Computed values

- Al(Me-amd)(C2H5)* → Al(Me-amd)* + C2H5* on the Al/Ni-terminated NiAl(110) surface, Me-amd: N,N'-dimethylacetamidinate: rev-vdW-DF2 (remark: this method puts whole depositions too far uphill) reaction energy at infinite separation of the adsorbed species 0.62 eV
- ScF3(100) at its fivefold site, reaction Sc(HCOO)* + 2 F* → Sc vacancy + ScF2(HCOO)(g) at a top Sc atom (originally bonded to 5 F), cell area 1.62 nm²: RPBE//r2SCAN+rVV10 (remark: not checked against measurements; the vacancy's form may be peculiar to r2SCAN+rVV10) etch product desorption energy 4.66 eV
- amorphous mixed oxide of indium, gallium and zinc in the atomic proportions 1:2:1, In atom (neighbours O at 2.09, 2.15, 2.55 and 2.64 Å; nearest metal In at 3.14 Å; 2.6 Å from the defect) with the most spin in its sphere at an O vacancy holding one H (charge 0; as H on metal; the missing O was bonded to 1 In and 2 Zn; nearest metals Zn at 1.8 Å, Zn at 1.8 Å, In at 2.6 Å, Ga at 3.3 Å and Ga at 3.7 Å): r2SCAN meta-GGA (remark: not checked against measurements; a learned potential made the glass; this method's Ga and In couplings were 30 to 70% too small in two measured radicals; the isotropic part lacks core polarization; this form is never the stable one in HSE06) ¹¹⁵In Fermi contact hyperfine coupling 8107 MHz, smallest-magnitude eigenvalue of the In-115 hyperfine matrix 8035 MHz, ¹¹⁵In hyperfine coupling tensor principal component (intermediate in magnitude) 8041 MHz, largest-magnitude principal value of the ¹¹⁵In hyperfine tensor 8246 MHz
- amorphous mixed oxide of indium, gallium and zinc in the atomic proportions 1:3:6, O atom (bonded to 1 In, 2 Ga and 1 Zn at 1.87 to 2.42 Å), undefected host, quenched structure no. 4: HSE06 on r2SCAN geometries (remark: such values missed their lab check; a learned potential made the glass) oxygen-17 quadrupolar coupling C_Q 2.49 MHz
- O vacancy near the interface of SiO2 on polar 4H-SiC surfaces, 0.7 Å into the amorphous SiO2 from interface 2, the C face, (000-1), of 4H-SiC against SiO2, at a site bonded to 1 C + 1 Si: HSE06 hybrid DFT (remark: one site in one model; the defect moves or rebonds away from this site) net spin moment of the cell at charge -2 0.00 Bohr magnetons, shortest C-Si distance across the vacancy in charge state -2 3.10 angstrom
- dissociation of adsorbed Ta(NH3)Br2 to adsorbed TaBr2 and NH3 on N-terminated ε-TaN(10-11): harmonic transition-state theory on r2SCAN+rVV10//rev-vdW-DF2 (remark: the same calculation in rev-vdW-DF2 missed its lab check on barriers) log10(kf/s⁻¹) at 200 °C 6.4, log10(kf/s⁻¹) at 300 °C 7.4, log10(kf/s⁻¹) at 400 °C 8.1, log10 of the reverse rate constant in s⁻¹ at 300 °C, per site at unit coverages 4.4
- N(CH3)2 on Si-terminated tetragonal MoSi2(112) with 15.7 preadsorbed Si atoms/nm², A = 1.65 nm²: rev-vdW-DF2 (remark: the surface itself rearranges; the layer rearranges into a lower form than its reference; the search may have missed a lower arrangement of the layer; the layer is metastable) shortest N-Si distance (adsorbate N, surface Si) 1.73 angstrom, d_max(C-H) within the adsorbate 1.11 angstrom, C-N bond length of the adsorbed species 1.46 angstrom
- CH3C(O)OOH + GeH(SiH3)3 reaction yielding CH3COOH + Ge(OH)(SiH3)3 in water, undissociated solutes at 1 mol L⁻¹ in pure water, no explicit solvent molecules: ωB97M-V/C-PCM//B3LYP-D4 (remark: checked against only a few measurements) reaction Gibbs energy ΔrG at 25 °C -335.7 kJ mol⁻¹
- initially bare m-HfO2(-111) after substitution of 6.9 O/nm² by 2 Br per O removed, reaction O(surface) + 2 HBr(g) → 2 Br(surface) + H2O(g), cell area 1.31 nm²: rev-vdW-DF2//r2SCAN+rVV10 (remark: not checked against measurements; a rebuilt layer, which a real surface needn't reach) mean energy of reaction for building up this coverage from zero -0.48 eV, mean reaction energy between 5.3 nm⁻² and this coverage 0.53 eV
- amorphous Si46N32C26H28 (SiCN:H, [H] = 21 at.%), one Cl2 molecule, min.-energy site, 1 cell, d(center–nearest atom) = 1.98 Å in pristine glass, min. contact d(Cl···H) = 2.28 Å: r2SCAN+rVV10 (remark: not checked against measurements; the glass is a bond-switching model; for the intact gas, which may also react with the glass) energy of solution from the gas phase (negative if energetically favourable) -0.51 eV, zero-point energy (ZPE) contribution to the energy of solution 0.03 eV
- methylated amorphous SiO2 (a model of SiOCH), with 2.8 Si-CH3 and 1.4 OH per nm², reaction O-[C3H9Si]* + Ru(EtCp)(dmpd) → O-Ru(EtCp)* + [C3H9Si]dmpd (Ru(EtCp)(dmpd) = (2,4-dimethylpentadienyl)(ethylcyclopentadienyl)ruthenium) at a full inhibitor layer of (dimethylamino)trimethylsilane (bound by SiMe3(NMe2) + H* → SiC3H9* + C2H7N; 0.7 per nm²), 1.45 nm² cell, gas at 10 Pa: transition-state theory on rev-vdW-DF2//r2SCAN+rVV10 (remark: not checked against measurements; one patch of a glass that a learned potential made; the slab may have a lower form; with estimated vibrations) log10(net TOF / s⁻¹) at 150 °C, without competing reactions -33.1, log10(net TOF / s⁻¹) at 250 °C, without competing reactions -27.1, log10(net TOF / s⁻¹) at 350 °C, without competing reactions -22.9
- Hf(HCl)NCl(ads) on HfN(100) with Hf/N termination: rev-vdW-DF2 (remark: the program warned about an electronic state) Hf-N bond length of the adsorbed species 1.91 angstrom